ωB97X-D3(BJ) predicts that the gas-phase oxidative addition RhCp + CH4 → RhH(CH3)Cp has a transition-state entropy at 298 K and 1 bar (relative to the separated reactants, triplet path, step 2 of 2) of -119.7 J/(mol K) and a zero-point contribution to the transition-state enthalpy (relative to the separated reactants, triplet path, step 2 of 2) of -6.3 kJ/mol.

r²SCAN+rVV10 gives the reaction O-SiMe3* + Al2Me6 → O-Al2Me5* + SiMe4 (inhibitor's displacement; following O-H* + SiMe3(NMe2) → O-SiMe3* + HNMe2; the grafted Si is bonded to one O of the surface) on hydroxylated α-Al₂O₃(0001) surface (15.3 bridging OH nm⁻²) (slab model with a 1.37 nm² lateral cell) (remark: other bonds change too) a zero-point energy correction to the reaction energy from the separated reactants to the separated products of 0.01 eV.

LAK on r²SCAN geometries predicts that a Ga atom (bonded to 4 O; 3.22 Å from the defect) at an O vacancy holding one H (charge +1; as H on metal; the missing O was bonded to 1 In, 1 Ga and 2 Zn; nearest metals Ga at 1.9 Å, Zn at 2.0 Å, In at 2.1 Å, Zn at 2.6 Å and Ga at 3.5 Å) in melt-quenched amorphous InGaZnO₄ (quench rate 270 K/ps) (remark: such values missed their lab check; a learned potential made the glass; the sign means little, as η is near 1) has a ⁷¹Ga C_Q of -20.2 MHz.

DFT (r2SCAN) predicts that polar orthorhombic (Pca21) HfO₂ with Ba on 3.12% of the cation sites and compensating vacancies on 1.56% of the O sites ((001) thin film under -1% epitaxial strain, equal biaxial, one Hf₃₁BaO₆₃ SQS supercell, single-domain, Cartesian 1 along the longest lattice vector of the polar cell, 3 along +P with fluorite as the zero of polarization) (remark: not checked against measurements) has an out-of-plane d33,f of a substrate-clamped film of -2.48 pm/V.